Calculated properties

With GW (G0W0 from HSE06), we obtain for SOI2 (P21/m) a computed Eg of 2.39 eV. Calculations on hexagonal NaNbS2 (P-6m2) (under biaxial strain of -1% in the (0001) plane) with HSE06 hybrid DFT yield a lattice strain Δd/d0 of the (0001) planes of 0.450 %.